Computed values

Calculations on Zn3Be2S5(101) [P21] with DFT (r2SCAN) yield a γ_surf of 0.55 J m⁻². Calculations on Sn3GeS4 [R3] with r2SCANh yield an electronic part of the relative permittivity (εel) of 9.93, a frequency of the lowest-lying optic mode at the zone centre of 37 cm⁻¹ and a highest zone-centre phonon wavenumber with the longitudinal-optical (LO) correction of 312 cm⁻¹.